First-principles data

| Formula | System | Theory | Remark | Core-level W 4f7/2 binding energy (from the Fermi level, calibrated to one measured line) [eV] | Core-level W 4f7/2 binding-energy shift (relative to the substrate's own line) [eV] | Initial-state part of the W 4f7/2 shift (relative to the substrate's own line) [eV] | Final-state (screening) part of the W 4f7/2 shift (relative to the substrate's own line) [eV] |
|---|---|---|---|---|---|---|---|
| bare W(110) | surface W atom (bonded to 10 W, and to S of the adsorbate; level with the adsorbate-free surface's top heavy atom; one of 4 alike) beside reacted COS (split into CO (on W) and S (on W)), coverage 0.88 per nm² | r2SCAN ΔSCF on r2SCAN+rVV10 geometries | its lab check passed, but had no case like this; other products may be lower | 31.29 | -0.10 | 0.03 | -0.13 |